Relaxed structures from a DFT study of interstitial H in amorphous Ga-Sn oxide (Ga:Sn = 1:1)

They can include metastable forms and reference structures, such as a clean host or a free molecule. Learned potentials proposed many of the starting structures, and made any amorphous part.

A periodic cell (Ga28HO98Sn28, charge -1), relaxed in HSE06:
155
Lattice="12.3289 0 0 0 12.3289 0 0 0 12.3289" pbc="T T T"
O 0.913 5.061 0.017
O 3.776 4.904 0.143
O 5.603 2.799 0.16
Ga 11.278 11.321 0.157
O 6.157 0.088 0.416
Sn 8.173 6.655 0.41
O 6.745 5.199 0.641
Sn 2.399 6.459 0.641
O 4.347 7.265 0.658
O 8.335 2.123 0.827
Sn 0.535 3.212 0.833
Sn 11.606 8.176 0.793
O 1.345 8.315 0.805
O 10.234 0.344 0.934
O 9.545 5.103 0.874
Sn 3.734 3.101 0.964
O 9.601 7.97 1.012
Sn 2.031 0.385 1.153
O 8.422 10.475 1.221
O 5.217 10.132 1.309
Sn 6.967 3.413 1.545
O 7.131 7.917 1.632
O 3.72 1.266 1.84
O 11.99 10.279 1.768
O 0.539 1.458 2.048
Sn 6.849 11.39 1.97
O 2.172 3.671 2.079
Ga 1.569 9.506 2.174
O 12.011 4.344 2.294
Sn 5.208 8.047 2.267
O 2.483 11.126 2.308
Ga 9.415 1.017 2.43
O 11.825 7.047 2.396
Sn 8.692 9.034 2.547
O 5.209 3.274 2.626
O 2.389 6.324 2.593
Sn 10.012 4.366 2.673
O 7.695 0.682 2.956
O 8.147 3.697 3.041
O 3.181 8.774 3.034
O 10.416 2.438 3.105
H 8.227 5.915 3.079
Ga 4.107 10.539 3.29
Sn 1.31 4.935 3.423
O 5.311 12 3.355
O 5.472 6.473 3.49
O 10.604 0.019 3.611
Sn 4.761 1.585 3.578
O 10.422 9.02 3.613
O 5.503 9.332 3.749
O 7.785 10.614 3.742
Sn 12.043 1.565 3.931
O 0.775 9.267 3.937
Sn 11.572 10.659 3.875
Ga 11.357 7.302 4.14
O 8.015 8.057 4.122
O 10.512 5.459 4.256
Ga 7.393 6.324 4.393
O 0.777 12.216 4.388
O 0.72 3.283 4.496
O 3.153 1.572 4.661
O 3.101 4.429 4.711
Ga 7.262 12.297 4.721
O 6.26 1.651 4.943
O 0.792 6.401 4.874
Sn 2.386 8.63 4.977
O 3.218 10.547 5.041
O 6.365 4.754 5.056
Sn 4.576 5.662 5.071
Ga 6.984 9.303 5.07
Ga 7.072 3.179 5.64
O 8.944 3.211 5.623
Sn 2.415 12.318 5.654
Ga 2.048 3.287 5.77
Ga 9.754 4.878 5.848
O 3.617 7.315 5.762
O 6.387 10.97 5.783
O 11.429 1.717 5.909
O 6.294 7.712 5.912
O 11.062 10.53 5.863
O 8.636 0.239 5.962
O 8.527 6.201 6.029
O 11.107 7.511 6.048
O 8.552 9.398 6.353
Ga 9.675 1.684 6.526
Ga 9.321 7.766 6.743
O 1.299 8.603 6.69
O 1.795 1.721 6.768
Ga 9.354 11.003 6.76
O 3.995 0.135 6.941
Sn 0.327 6.276 6.88
Ga 0.063 9.938 6.979
O 1.111 11.502 6.984
O 1.582 4.546 7.105
O 11.111 4.91 7.105
Ga 5.253 11.133 7.122
O 4.868 5.54 7.207
O 6.764 2.962 7.426
Sn 5.127 7.567 7.434
Sn 0.096 0.887 7.552
O 10.534 0.167 7.678
O 4.55 9.528 7.712
O 9.603 2.708 8.145
O 3.947 2.933 8.306
O 6.04 12.149 8.449
O 9.466 7.453 8.527
O 11.345 9.767 8.545
O 0.14 2.601 8.615
Ga 11.078 3.765 8.571
Sn 5.569 4.172 8.567
Ga 1.986 3.142 8.68
O 3.481 7.449 8.67
O 8.851 10.962 8.665
Sn 4.217 0.921 8.821
O 7.482 4.97 8.838
O 0.368 6.924 8.807
O 6.562 7.776 8.884
Ga 8.028 3.146 9.074
Sn 3.175 9.343 9.251
O 3.22 11.332 9.255
Ga 10.612 11.462 9.258
O 0.099 12.178 9.303
Ga 8.132 6.591 9.36
O 2.364 1.4 9.527
Ga 7.441 11.653 9.583
O 1.954 4.635 9.741
Ga 3.184 5.984 9.781
O 6.355 2.799 9.879
Sn 12.031 8.531 9.952
O 1.384 9.648 9.989
O 11.32 4.75 10.085
O 4.891 5.419 10.092
Ga 6.161 8.676 10.445
Sn 1.698 11.984 10.416
O 7.886 0.784 10.634
Ga 0.554 5.684 10.593
O 4.895 0.567 10.661
O 9.087 3.162 10.653
O 4.423 9.291 10.806
O 6.68 10.413 10.752
O 10.36 12.119 10.918
O 8.963 6.095 10.982
O 2.197 6.898 11.006
Ga 6.311 1.548 11.335
O 11.778 7.13 11.331
O 6.64 7.226 11.423
Ga 10.063 4.535 11.452
O 11.32 9.617 11.615
Sn 9.584 1.487 11.702
Sn 4.932 11.111 11.795
Ga 5.314 5.884 11.954
O 3.003 11.612 11.992
O 0.596 12.138 12.114
O 11.101 2.934 12.202
O 2.122 2.168 12.304

A periodic cell (Ga28HO98Sn28, charge -1), relaxed in r2SCAN:
155
Lattice="12.3289 0 0 0 12.3289 0 0 0 12.3289" pbc="T T T"
O 0.914 5.108 0.035
O 3.793 4.922 0.136
O 5.644 2.825 0.219
Ga 11.254 11.365 0.158
Sn 8.226 6.694 0.29
O 6.134 0.108 0.444
O 6.785 5.234 0.55
Sn 2.411 6.526 0.622
O 4.366 7.31 0.582
Sn 11.651 8.246 0.743
O 1.408 8.428 0.72
O 9.609 5.157 0.795
Sn 0.564 3.266 0.871
O 10.177 0.37 0.968
O 8.397 2.275 1.03
Sn 3.766 3.112 0.962
O 9.647 7.994 0.972
Sn 2.016 0.405 1.196
O 8.41 10.474 1.193
O 5.224 10.097 1.318
Sn 6.971 3.555 1.617
O 7.146 7.878 1.555
O 11.974 10.37 1.764
O 3.748 1.269 1.856
Sn 6.831 11.367 1.973
O 0.507 1.521 2.08
O 2.232 3.664 2.111
Ga 1.533 9.534 2.194
Sn 5.221 7.973 2.252
O 12.134 4.479 2.384
O 12.093 7.298 2.421
O 2.466 11.155 2.365
Ga 9.377 1.097 2.462
Sn 8.644 8.99 2.505
Sn 10.154 4.562 2.637
O 2.529 6.341 2.569
O 5.275 3.272 2.704
O 7.679 0.645 3.022
O 8.097 4.461 3.022
O 3.117 8.759 3.033
O 10.351 2.586 3.065
O 5.545 6.306 3.33
Ga 4.067 10.467 3.373
O 5.297 11.928 3.411
Sn 1.526 4.957 3.501
O 9.793 6.288 3.498
Sn 4.788 1.545 3.598
O 10.326 9.178 3.596
O 10.559 0.151 3.662
O 7.722 10.485 3.728
O 5.445 9.209 3.788
Sn 11.554 10.779 3.878
Sn 12.006 1.688 3.969
Ga 11.14 7.495 3.969
O 7.906 7.841 4.01
O 0.722 9.369 3.975
Ga 7.729 6.003 4.239
O 0.733 12.291 4.4
O 0.823 3.313 4.54
H 10.913 4.406 4.629
O 3.164 1.588 4.69
O 3.254 4.435 4.738
Ga 7.231 12.177 4.755
O 1.061 6.46 4.917
Sn 2.262 8.452 4.942
O 6.233 1.55 5.021
O 6.466 4.674 5.078
Sn 4.761 5.728 5.07
Ga 6.942 9.106 5.05
O 3.173 10.478 5.081
O 8.866 2.986 5.613
Sn 2.405 12.273 5.646
Ga 7.024 3.074 5.752
Ga 2.212 3.224 5.768
Ga 9.908 4.56 5.811
O 3.675 7.33 5.75
O 6.405 10.812 5.814
O 11.395 1.776 5.944
O 8.693 5.933 5.921
O 11.138 7.419 5.885
O 6.286 7.521 5.917
O 11.012 10.526 5.874
O 8.609 0.08 5.998
O 8.549 9.198 6.27
Ga 9.639 1.544 6.583
Ga 9.372 7.564 6.628
O 1.253 8.55 6.727
O 1.81 1.677 6.782
Ga 9.282 10.819 6.762
O 4.011 0.106 6.922
Sn 0.384 6.264 6.86
Ga 0.044 9.923 6.956
O 1.089 11.472 6.985
O 1.653 4.48 7.111
Ga 5.265 11.104 7.128
O 11.154 4.92 7.166
O 4.865 5.509 7.225
Sn 5.095 7.554 7.442
O 6.728 2.855 7.522
Sn 0.098 0.884 7.564
O 10.522 0.197 7.716
O 4.558 9.518 7.747
O 9.586 2.735 8.153
O 3.942 2.918 8.287
O 9.507 7.371 8.422
O 6.053 12.151 8.449
O 11.299 9.762 8.51
Ga 11.091 3.748 8.588
Sn 5.552 4.165 8.59
O 3.43 7.437 8.642
O 0.142 2.58 8.656
Ga 1.979 3.154 8.657
O 8.834 10.918 8.669
Sn 4.2 0.902 8.811
O 7.475 4.966 8.791
O 0.376 6.901 8.807
O 6.593 7.814 8.834
Ga 8.022 3.154 9.108
Sn 3.145 9.339 9.248
Ga 8.128 6.598 9.28
O 3.213 11.337 9.268
Ga 10.6 11.466 9.269
O 0.087 12.149 9.315
O 2.354 1.407 9.538
Ga 7.445 11.676 9.602
O 1.963 4.617 9.771
Ga 3.173 5.98 9.762
Sn 12.011 8.53 9.91
O 6.354 2.864 9.968
O 1.357 9.658 9.99
O 11.359 4.736 10.094
O 4.894 5.463 10.075
Ga 6.168 8.706 10.398
Sn 1.685 11.999 10.443
Ga 0.569 5.7 10.585
O 4.874 0.578 10.676
O 7.872 0.811 10.689
O 9.065 3.188 10.707
O 4.423 9.286 10.792
O 6.688 10.433 10.767
O 9.009 6.122 10.876
O 10.33 12.154 10.928
O 2.192 6.923 10.977
O 11.771 7.143 11.316
O 6.665 7.245 11.349
Ga 6.272 1.567 11.361
Ga 10.101 4.562 11.428
O 11.318 9.671 11.576
Sn 9.574 1.534 11.758
Sn 4.914 11.1 11.812
Ga 5.323 5.913 11.913
O 2.978 11.601 12.028
O 0.566 12.212 12.135
O 11.118 2.968 12.247
O 2.135 2.184 12.325

A periodic cell (Ga28HO98Sn28, charge -1), relaxed in HSE06:
155
Lattice="12.3289 0 0 0 12.3289 0 0 0 12.3289" pbc="T T T"
O 2.133 2.192 0.015
O 0.913 5.098 0.039
O 5.634 2.821 0.211
O 3.793 4.919 0.159
Ga 11.272 11.367 0.155
Sn 8.218 6.687 0.292
O 6.129 0.106 0.449
O 6.785 5.226 0.548
Sn 2.4 6.515 0.629
O 4.35 7.303 0.592
Sn 11.635 8.247 0.741
O 1.384 8.408 0.739
O 9.604 5.152 0.795
Sn 0.565 3.267 0.882
O 10.164 0.354 0.956
O 8.392 2.271 1.024
Sn 3.764 3.111 0.973
O 9.631 7.987 0.973
Sn 2.022 0.409 1.198
O 8.373 10.452 1.199
O 5.228 10.097 1.299
Sn 6.969 3.546 1.601
O 7.138 7.853 1.564
O 11.967 10.366 1.769
O 3.731 1.283 1.872
Sn 6.814 11.356 1.974
O 0.521 1.525 2.082
O 2.231 3.678 2.11
Sn 5.215 7.973 2.247
Ga 1.523 9.529 2.196
O 2.465 11.145 2.338
O 12.128 4.47 2.393
O 12.038 7.299 2.416
Ga 9.386 1.081 2.458
Sn 8.623 8.982 2.502
Sn 10.15 4.537 2.622
O 2.462 6.351 2.566
O 5.291 3.24 2.688
O 7.697 0.61 3.015
O 8.096 4.436 3.005
O 10.357 2.571 3.065
O 3.099 8.76 3.05
O 5.458 6.318 3.32
Ga 4.051 10.465 3.376
O 5.287 11.927 3.392
Sn 1.524 4.948 3.51
O 9.773 6.246 3.506
O 10.584 0.139 3.646
Sn 4.792 1.535 3.598
O 10.304 9.18 3.591
O 7.707 10.467 3.724
O 5.438 9.216 3.763
Sn 11.553 10.765 3.878
Sn 12.016 1.676 3.965
Ga 11.096 7.491 3.96
O 7.89 7.823 4.002
O 0.716 9.368 3.97
Ga 7.778 5.983 4.239
O 0.74 12.289 4.397
O 0.838 3.296 4.528
H 10.928 4.391 4.63
O 3.191 1.575 4.704
O 3.256 4.45 4.751
Ga 7.248 12.175 4.751
O 1.071 6.445 4.938
Sn 2.249 8.446 4.941
O 6.255 1.558 4.994
Ga 6.932 9.105 5.039
O 6.468 4.7 5.057
Sn 4.759 5.752 5.077
O 3.157 10.49 5.074
O 8.869 2.987 5.622
Sn 2.405 12.279 5.646
Ga 7.025 3.093 5.736
Ga 2.211 3.235 5.772
Ga 9.923 4.553 5.817
O 3.663 7.339 5.764
O 6.401 10.821 5.803
O 11.405 1.766 5.933
O 8.703 5.921 5.928
O 11.123 7.395 5.868
O 6.26 7.543 5.92
O 11.008 10.516 5.875
O 8.627 0.074 5.994
O 8.545 9.191 6.263
Ga 9.652 1.544 6.58
Ga 9.366 7.558 6.629
O 1.229 8.555 6.704
O 1.815 1.679 6.776
Ga 9.277 10.807 6.756
O 4.003 0.1 6.936
Sn 0.375 6.268 6.857
Ga 0.045 9.938 6.964
O 1.08 11.488 6.97
O 1.652 4.478 7.111
Ga 5.272 11.113 7.126
O 11.168 4.919 7.169
O 4.881 5.524 7.233
O 6.725 2.895 7.504
Sn 5.09 7.564 7.451
Sn 0.111 0.895 7.56
O 10.547 0.22 7.723
O 4.567 9.53 7.758
O 9.591 2.751 8.146
O 3.956 2.918 8.301
O 9.479 7.373 8.415
O 6.062 12.159 8.44
O 11.324 9.769 8.534
O 0.155 2.585 8.647
Ga 11.103 3.75 8.593
Sn 5.555 4.17 8.595
Ga 1.99 3.168 8.657
O 3.45 7.462 8.671
O 8.851 10.944 8.66
Sn 4.207 0.906 8.809
O 7.465 4.968 8.812
O 0.37 6.912 8.793
O 6.575 7.805 8.853
Ga 8.028 3.167 9.099
Ga 8.119 6.599 9.285
Sn 3.172 9.364 9.26
O 3.208 11.353 9.272
Ga 10.621 11.481 9.264
O 0.12 12.158 9.308
O 2.376 1.426 9.547
Ga 7.45 11.68 9.598
O 1.959 4.636 9.758
Ga 3.171 5.993 9.77
Sn 12.055 8.54 9.921
O 6.368 2.852 9.95
O 1.386 9.652 9.986
O 11.357 4.732 10.104
O 4.88 5.445 10.088
Ga 6.171 8.709 10.414
Sn 1.703 12.036 10.447
Ga 0.565 5.697 10.595
O 4.9 0.567 10.655
O 7.879 0.799 10.705
O 9.081 3.171 10.7
O 4.432 9.311 10.801
O 6.687 10.438 10.754
O 8.994 6.117 10.885
O 10.363 12.176 10.92
O 2.183 6.91 10.993
O 11.779 7.157 11.309
Ga 6.277 1.568 11.355
Ga 10.093 4.552 11.431
O 6.654 7.248 11.367
O 11.333 9.669 11.584
Sn 9.575 1.528 11.761
Sn 4.924 11.112 11.814
Ga 5.315 5.91 11.925
O 3 11.644 12.018
O 0.588 12.202 12.139
O 11.119 2.963 12.262

A periodic cell (Ga28HO98Sn28, charge -1), relaxed in r2SCAN:
155
Lattice="12.3289 0 0 0 12.3289 0 0 0 12.3289" pbc="T T T"
O 3.838 4.89 0.041
Ga 11.271 11.392 0.188
O 5.72 2.834 0.266
Sn 8.201 6.729 0.336
O 6.119 0.125 0.44
O 6.778 5.275 0.575
Sn 2.459 6.475 0.554
O 4.417 7.298 0.555
Sn 0.601 3.242 0.803
Sn 3.81 3.102 0.895
O 9.66 5.246 0.87
O 9.567 8.091 0.907
Sn 11.583 8.216 0.888
O 1.304 8.271 0.932
O 10.196 0.4 0.998
O 8.451 2.332 1.124
Sn 2.035 0.423 1.17
O 8.373 10.568 1.165
O 5.189 10.131 1.344
O 7.1 7.921 1.632
Sn 7.016 3.618 1.673
O 3.787 1.278 1.823
O 12.017 10.377 1.768
Sn 6.802 11.415 1.975
O 0.525 1.517 2.063
O 2.271 3.587 2.054
Ga 1.565 9.598 2.183
O 12.196 4.449 2.299
Sn 5.153 7.983 2.269
O 2.514 11.186 2.345
Sn 8.633 9.077 2.449
Ga 9.415 1.121 2.503
O 2.718 6.2 2.458
Sn 10.226 4.545 2.642
O 11.575 7.143 2.602
O 5.296 3.324 2.714
O 8.152 4.636 3.039
O 3.174 8.764 2.989
O 7.719 0.624 3.057
O 10.368 2.613 3.162
Ga 4.108 10.499 3.32
Sn 1.577 4.895 3.411
O 5.32 11.977 3.406
O 5.663 6.389 3.472
O 10.3 9.303 3.54
Sn 4.777 1.594 3.578
O 10.594 0.164 3.667
H 0.509 7.061 3.668
O 7.707 10.408 3.725
O 8.625 7.441 3.756
O 5.471 9.22 3.796
O 0.783 9.414 3.923
Sn 11.589 10.784 3.895
Sn 12.043 1.678 3.983
Ga 10.541 7.445 4.148
Ga 7.47 6.056 4.33
O 10.568 5.417 4.371
O 1.107 6.73 4.411
O 0.76 12.27 4.381
O 0.826 3.32 4.524
O 3.214 4.391 4.625
O 3.173 1.565 4.685
Ga 7.216 12.311 4.785
O 6.223 1.62 5.009
Sn 2.294 8.528 4.95
O 3.232 10.488 5.043
O 6.372 4.605 5.067
Sn 4.651 5.631 5.069
Ga 6.906 9.311 5.099
O 8.888 3.095 5.63
Ga 2.256 3.073 5.718
O 3.722 7.334 5.689
Sn 2.39 12.213 5.674
Ga 7.038 3.087 5.804
O 6.42 7.673 5.845
O 6.359 10.97 5.787
O 11.396 1.778 5.948
Ga 9.749 4.743 5.902
O 11.014 10.555 5.875
O 8.605 0.18 5.995
O 8.475 6.06 6.012
O 10.927 7.614 5.976
O 8.498 9.336 6.242
Ga 9.657 1.619 6.6
O 1.758 1.533 6.699
O 1.335 8.689 6.732
Ga 9.203 7.68 6.767
Ga 9.325 10.933 6.766
O 4.012 0.13 6.931
Sn 0.311 6.348 6.965
Ga 12.326 9.909 6.996
O 1.065 11.434 7.022
O 2.059 4.172 7.13
O 10.978 4.889 7.224
O 4.952 5.545 7.175
Ga 5.26 11.145 7.163
Sn 5.125 7.588 7.347
Sn 0.091 0.867 7.575
O 6.755 2.855 7.561
O 10.508 0.158 7.69
O 4.564 9.533 7.694
O 9.566 2.633 8.244
O 4.04 2.883 8.446
O 9.368 7.493 8.545
O 6.057 12.164 8.487
O 0.14 2.587 8.63
Ga 11.061 3.718 8.618
Sn 5.574 4.18 8.61
O 3.431 7.453 8.563
O 11.291 9.78 8.584
Ga 2.018 3.149 8.674
O 8.816 10.941 8.678
Sn 4.197 0.895 8.839
O 7.492 4.971 8.819
O 6.533 7.817 8.804
O 0.288 7.025 9.018
Ga 8.032 3.153 9.171
Sn 3.11 9.328 9.204
O 3.238 11.324 9.262
Ga 10.582 11.478 9.289
O 0.051 12.18 9.345
Ga 8.061 6.606 9.391
O 2.323 1.375 9.495
Ga 7.452 11.688 9.633
O 1.905 4.685 9.724
Ga 3.14 6.015 9.7
O 6.383 2.918 10.032
O 4.887 5.527 10.023
O 11.339 4.728 10.118
Sn 11.985 8.601 10.071
O 1.372 9.724 10.078
Ga 6.13 8.724 10.356
Sn 1.672 11.956 10.424
Ga 0.517 5.773 10.57
O 4.857 0.605 10.708
O 7.874 0.824 10.72
O 9.053 3.212 10.783
O 4.399 9.291 10.764
O 6.67 10.437 10.776
O 8.993 6.093 10.949
O 2.244 6.995 10.969
O 10.314 12.157 10.958
O 6.714 7.268 11.299
Ga 6.275 1.586 11.369
Ga 10.109 4.591 11.477
O 11.739 7.152 11.481
O 11.302 9.684 11.682
Sn 9.577 1.545 11.787
Sn 4.903 11.108 11.8
Ga 5.346 5.919 11.856
O 2.969 11.584 12.021
O 0.572 12.229 12.131
O 2.174 2.164 12.264
O 11.11 2.984 12.282
O 0.97 5.088 12.309

A periodic cell (Ga28HO98Sn28, charge -1), relaxed in HSE06:
155
Lattice="12.3289 0 0 0 12.3289 0 0 0 12.3289" pbc="T T T"
O 3.837 4.889 0.063
Ga 11.285 11.393 0.187
O 5.702 2.83 0.253
Sn 8.196 6.723 0.341
O 6.115 0.122 0.456
O 6.781 5.266 0.576
Sn 2.447 6.469 0.556
O 4.409 7.285 0.587
Sn 0.602 3.246 0.807
Sn 3.802 3.102 0.901
O 9.652 5.233 0.87
O 9.562 8.077 0.914
Sn 11.578 8.221 0.894
O 1.295 8.269 0.934
O 10.184 0.384 0.986
O 8.444 2.322 1.118
Sn 2.039 0.427 1.169
O 8.346 10.543 1.172
O 5.191 10.129 1.339
Sn 7.01 3.601 1.647
O 7.096 7.902 1.642
O 3.766 1.292 1.838
O 12.008 10.366 1.771
O 2.267 3.599 2.047
Sn 6.793 11.398 1.981
O 0.537 1.518 2.061
Ga 1.559 9.59 2.182
O 12.19 4.445 2.298
Sn 5.156 7.985 2.277
O 2.514 11.176 2.317
O 2.681 6.201 2.449
Sn 8.624 9.065 2.45
Ga 9.423 1.095 2.5
Sn 10.218 4.506 2.625
O 11.583 7.164 2.6
O 5.313 3.289 2.695
O 8.14 4.604 3.017
O 3.164 8.76 3.003
O 7.735 0.588 3.055
O 10.376 2.588 3.151
Ga 4.093 10.498 3.317
Sn 1.573 4.892 3.41
O 5.309 11.977 3.386
O 5.651 6.412 3.506
O 10.285 9.303 3.536
Sn 4.782 1.583 3.573
O 10.62 0.149 3.652
H 0.512 7.061 3.665
O 8.619 7.423 3.733
O 7.687 10.384 3.716
O 5.454 9.226 3.79
O 0.785 9.421 3.92
Sn 11.586 10.766 3.898
Sn 12.056 1.662 3.978
Ga 10.525 7.43 4.125
O 10.536 5.395 4.338
Ga 7.467 6.02 4.282
O 1.106 6.727 4.403
O 0.767 12.264 4.38
O 0.843 3.304 4.505
O 3.215 4.418 4.617
O 3.204 1.56 4.702
Ga 7.229 12.317 4.788
Sn 2.285 8.525 4.946
O 6.237 1.621 4.987
O 3.215 10.496 5.035
O 6.345 4.599 5.055
Sn 4.644 5.646 5.101
Ga 6.883 9.328 5.105
O 8.878 3.095 5.635
Ga 2.272 3.067 5.701
O 3.713 7.344 5.705
Sn 2.389 12.215 5.676
Ga 7.029 3.094 5.798
O 6.344 10.991 5.778
O 11.399 1.769 5.931
Ga 9.736 4.748 5.887
O 10.882 7.584 5.948
O 6.4 7.719 5.887
O 11.016 10.541 5.879
O 8.62 0.177 5.994
O 8.444 6.049 5.971
O 8.488 9.351 6.235
Ga 9.666 1.622 6.593
O 1.751 1.528 6.678
Ga 9.162 7.674 6.729
O 1.311 8.697 6.701
Ga 9.33 10.93 6.766
O 3.999 0.126 6.95
Sn 0.282 6.37 6.964
Ga 0.004 9.929 7.011
O 1.063 11.449 7.017
O 2.121 4.146 7.119
O 10.949 4.883 7.216
O 4.966 5.565 7.192
Ga 5.26 11.156 7.167
Sn 5.118 7.604 7.373
Sn 0.099 0.88 7.567
O 6.75 2.884 7.553
O 10.532 0.164 7.685
O 4.572 9.549 7.722
O 9.569 2.629 8.241
O 4.066 2.879 8.486
O 9.328 7.487 8.501
O 6.065 12.171 8.483
O 0.152 2.601 8.603
Ga 11.063 3.721 8.609
Sn 5.58 4.183 8.624
O 3.441 7.482 8.596
O 11.322 9.791 8.615
Ga 2.034 3.16 8.666
O 8.834 10.968 8.676
Sn 4.206 0.897 8.846
O 7.486 4.968 8.835
O 6.51 7.806 8.843
O 0.281 7.046 9.041
Ga 8.041 3.157 9.163
Sn 3.143 9.349 9.242
O 3.24 11.336 9.273
Ga 10.604 11.494 9.286
O 0.077 12.197 9.337
Ga 8.059 6.604 9.384
O 2.339 1.387 9.498
Ga 7.457 11.691 9.633
O 1.897 4.706 9.7
Ga 3.14 6.023 9.708
O 6.405 2.906 10.024
O 4.876 5.511 10.04
O 11.333 4.725 10.118
Sn 12.03 8.62 10.097
O 1.402 9.736 10.088
Ga 6.14 8.727 10.389
Sn 1.687 11.982 10.425
Ga 0.508 5.776 10.567
O 4.888 0.591 10.696
O 7.884 0.809 10.744
O 9.069 3.196 10.777
O 4.413 9.311 10.794
O 6.668 10.445 10.772
O 8.979 6.096 10.954
O 2.252 6.992 10.984
O 10.348 12.182 10.951
O 6.7 7.271 11.336
Ga 6.284 1.584 11.366
Ga 10.102 4.586 11.474
O 11.75 7.17 11.49
O 11.308 9.685 11.689
Sn 9.582 1.541 11.789
Sn 4.913 11.121 11.813
Ga 5.339 5.919 11.874
O 2.99 11.627 12.011
O 0.593 12.212 12.134
O 2.17 2.171 12.278
O 11.113 2.978 12.291
O 0.972 5.079 12.299

A periodic cell (Ga28O98Sn28), relaxed in r2SCAN:
154
Lattice="12.3289 0 0 0 12.3289 0 0 0 12.3289" pbc="T T T"
O 3.809 4.914 0.104
Ga 11.304 11.368 0.148
O 5.698 2.84 0.241
Sn 8.186 6.725 0.302
O 6.135 0.109 0.439
O 6.768 5.267 0.569
Sn 2.413 6.466 0.604
O 4.354 7.284 0.627
Sn 0.609 3.226 0.794
O 9.626 5.217 0.797
O 9.564 8.106 0.802
Sn 11.588 8.177 0.772
O 1.307 8.286 0.849
Sn 3.801 3.115 0.946
O 10.23 0.392 0.965
O 8.447 2.311 1.093
Sn 2.055 0.396 1.17
O 8.414 10.554 1.179
O 5.249 10.085 1.3
Sn 7.011 3.599 1.644
O 7.143 7.889 1.674
O 12.044 10.382 1.739
O 3.783 1.277 1.835
Sn 6.814 11.367 1.974
O 0.55 1.506 2.055
O 2.256 3.686 2.071
Ga 1.576 9.559 2.152
O 12.152 4.376 2.273
Sn 5.195 8.036 2.259
O 2.522 11.155 2.345
O 11.537 7.022 2.408
Sn 8.702 9.038 2.439
Ga 9.419 1.075 2.469
Sn 10.193 4.511 2.568
O 2.434 6.356 2.578
O 5.298 3.308 2.711
O 7.729 0.586 3.041
O 8.151 4.613 3.014
O 3.189 8.756 2.996
O 10.347 2.578 3.135
Ga 4.078 10.488 3.416
O 5.318 11.95 3.406
Sn 1.424 4.941 3.459
O 5.655 6.401 3.458
O 10.384 9.233 3.519
O 10.606 0.125 3.644
Sn 4.777 1.573 3.588
O 8.724 7.388 3.738
O 7.757 10.36 3.716
O 5.481 9.239 3.818
Sn 12.032 1.653 3.946
O 0.781 9.317 3.887
Sn 11.627 10.757 3.859
Ga 10.708 7.366 4.033
O 10.638 5.362 4.296
Ga 7.496 6.067 4.304
O 0.772 12.267 4.387
O 0.758 3.326 4.526
O 3.152 1.567 4.658
O 3.194 4.364 4.678
Ga 7.251 12.314 4.779
O 1.154 6.458 4.949
Sn 2.252 8.377 4.894
O 6.254 1.62 4.99
Sn 4.653 5.615 5.041
O 6.397 4.628 5.058
Ga 6.952 9.309 5.091
O 3.179 10.463 5.089
O 8.922 3.091 5.597
O 3.795 7.359 5.668
Sn 2.428 12.265 5.651
Ga 7.066 3.1 5.773
Ga 2.131 3.231 5.769
Ga 9.813 4.723 5.821
O 6.502 7.664 5.84
O 6.419 10.967 5.795
O 11.434 1.765 5.935
O 11.059 7.485 5.923
O 11.073 10.539 5.853
O 8.654 0.17 5.977
O 8.543 6.026 5.986
O 8.588 9.307 6.206
Ga 9.689 1.617 6.575
Ga 9.295 7.647 6.679
O 1.258 8.524 6.693
Ga 9.374 10.917 6.742
O 1.815 1.672 6.76
Sn 0.344 6.324 6.829
O 4.038 0.156 6.918
Ga 0.071 9.915 6.96
O 1.125 11.462 7
O 1.65 4.492 7.102
O 11.164 4.898 7.074
Ga 5.293 11.172 7.149
O 4.948 5.55 7.162
Sn 5.188 7.588 7.328
O 6.75 2.856 7.525
Sn 0.122 0.876 7.564
O 10.541 0.179 7.694
O 4.654 9.54 7.704
O 9.596 2.728 8.165
O 3.955 2.963 8.273
Ga 11.106 3.762 8.541
O 9.489 7.415 8.453
O 11.33 9.764 8.519
O 6.089 12.21 8.458
O 0.154 2.592 8.637
Ga 1.989 3.185 8.645
Sn 5.569 4.19 8.586
O 3.491 7.461 8.56
O 8.852 10.934 8.649
Sn 4.231 0.954 8.813
O 7.493 4.953 8.788
O 0.374 6.916 8.795
O 6.606 7.783 8.81
Ga 8.024 3.138 9.128
Sn 3.197 9.348 9.194
O 3.269 11.346 9.24
Ga 8.136 6.584 9.284
Ga 10.62 11.463 9.271
O 0.101 12.162 9.318
O 2.368 1.416 9.503
Ga 7.482 11.699 9.598
O 1.983 4.659 9.742
Ga 3.182 6.04 9.718
Sn 12.053 8.551 9.938
O 6.335 2.861 9.958
O 11.339 4.753 10.05
O 1.41 9.671 9.96
O 4.902 5.498 10.051
Ga 6.183 8.717 10.351
Sn 1.722 11.99 10.412
Ga 0.567 5.709 10.542
O 4.871 0.6 10.684
O 7.886 0.83 10.7
O 9.042 3.198 10.735
O 6.699 10.443 10.731
O 4.441 9.278 10.765
O 8.965 6.107 10.893
O 10.339 12.145 10.931
O 2.217 6.958 10.968
O 11.773 7.13 11.309
Ga 6.278 1.576 11.369
Ga 10.095 4.586 11.408
O 6.639 7.3 11.387
O 11.381 9.66 11.596
Sn 9.595 1.539 11.762
Sn 4.937 11.099 11.784
Ga 5.318 5.936 11.896
O 2.996 11.566 12.01
O 0.602 12.233 12.104
O 11.123 2.983 12.221
O 2.192 2.168 12.287
O 0.935 5.087 12.307
